Formula	Symmetry	Theory	Result
HInSe2	R3m, no. 160	PBEsol	stiffness matrix element C44 1.08 GPa
In4PN2Sb	Pm, no. 6	PBEsol	softest optical mode frequency at q = 0 (negative if unstable) 41.65 1/cm